| Crystal | Space group | Case | Theory | Result |
|---|---|---|---|---|
| YNiSn | P31m, No. 157 | substitutional Al impurity at the Sn site, site fraction 1/9 | DFT (PBEsol) | substitutional energy 0.41 eV |
| Sc4BBi2 | I4/mmm, No. 139 | - | DFT-LDA | near-Fermi-level density of states (DOS, window half-width ≈ 0.2 eV) 0.702 states/eV per atom |